DFT results

## LiSbS2 (C2/c)
r2SCAN with spin–orbit coupling results
remark: The undoped crystal's own electrons and holes change the coefficient by 10 μV/K or more up to 10¹⁸ per cm³ at 600 K and up to 10¹⁹ at 900 K, and the second set's often at heavier doping and lower temperature too. Those values hang on the gap, and on giving electrons and holes the same relaxation time. r2SCAN usually makes a gap too narrow. HSE06 gives these bands a gap of 0.92 eV
S_undoped(300 K): -16 uV/K